First-principles data

According to DFT (r2SCAN), Nb4W2RuCu (R-3m) has an elastic stiffness c33 of 349.6 GPa, an elastic stiffness c44 of 79.66 GPa, a Poisson's ratio from the Hill-averaged bulk and shear moduli of 0.335, a polycrystalline longitudinal sound velocity of 5.376 km/s, a S-wave velocity of the polycrystalline material of 2.678 km/s and a ΘD (elastic) of 353.5 K.